DFT results

hydrolytic cleavage of the silicon–carbon bond of the low-k organosilicate model compound Si(OH)$_2$F-CH$_3$ by H$_3$O⁺ in aqueous acid (3 additional explicit H₂O, etchant at 1 mol L⁻¹, associative reaction path) was studied in ωB97M-V/SMD//B3LYP-D4 (remark: this method missed its lab check; the change with temperature is unreliable; probably too high, as the hydronium must stay beside the bond), where its ΔG‡(80 °C, largest rise from reactants or any earlier minimum) equals 204.5 kJ/mol, its log10(k$_{Eyring}$/s⁻¹) per bond at 80 °C with 1 mol/L etchant equals -17.4, its ΔG‡(160 °C, largest rise from reactants or any earlier minimum) equals 221.3 kJ/mol and its log10(k$_{Eyring}$/s⁻¹) per bond at 160 °C with 1 mol/L etchant equals -13.7. Within rev-vdW-DF2, RuCp2 adsorbed on Ru(0001) precovered with 7.5 NH per nm² (lateral cell area: 1.59 nm²) (remark: this method missed its lab check on clean surfaces) is found to have a ΔE$_{ads}$ (negative for stable adsorption) of -0.79 eV. Within harmonic transition-state theory on RPBE//rev-vdW-DF2, the surface reaction RhF$_6$* + Zn* ⟶ RhF$_5$* + ZnF* on the Rh(111) slab (remark: the path may rise further; only an estimate, as no saddle converged) is found to have a log10 k$_b$ (s⁻¹ per site, unit coverages) at 300 °C of -1.6. Within rev-vdW-DF2, the reaction SiF* → F* + Si* on W(110) (remark: not checked against measurements) is found to have a reaction energy at infinite separation of the adsorbed species of 0.31 eV. Within scalar-relativistic r²SCAN, the N–S pair (neutral atoms, isolated) (lowest electronic state identified) is found to have a HOMO eigenvalue at an interatomic distance of 0.35 Å of -3.86 eV, a HOMO eigenvalue at an interatomic distance of 0.4 Å of -3.78 eV, a HOMO eigenvalue at an interatomic distance of 0.45 Å of -3.65 eV, a HOMO eigenvalue at an interatomic distance of 0.5 Å of -3.51 eV, a HOMO eigenvalue at an interatomic distance of 0.6 Å of -3.22 eV and a HOMO eigenvalue at an interatomic distance of 0.7 Å of -4.33 eV. Within DFT-r2SCAN, an H atom (neighbours Zn at 1.75 Å (which has 3 O), In at 2.11 Å (5 O), Zn at 2.20 Å (4 O); nearest O at 2.74 and 2.93 Å) at an O vacancy holding one H (charge 0; as H on metal; the missing O was bonded to 1 In and 3 Zn; nearest metals Zn at 1.9 Å, Zn at 2.2 Å, In at 2.2 Å, Zn at 2.4 Å and Zn at 3.2 Å) in amorphous In-Ga-Zn oxide (In:Ga:Zn = 2:1:3) (remark: a learned potential made the glass; it may ionize in a larger cell; this form is never the stable one in HSE06) is found to have an atomic s spin population ρ$_s$ in the PAW sphere of 0.004 electrons. the gas-phase DI channel e⁻ + CHF$_2$Br → 2e⁻ + CHFBr⁺ + F was studied in ωB97M-V//ωB97X-D3(BJ), where its thermochemical threshold at 0 K equals 13.30 eV. As in an interstitial position in LiNbO3-type lithium tantalate (under the most favourable growth conditions for the dopant, Δμ_As = 0 eV relative to the elemental phase) was studied in r²SCAN with HSE06 band edges (remark: a lower state may be missing; an unsure finite-size correction; not checked against measurements), where its defect formation energy at the valence band maximum (q = +5) equals -11.91 eV.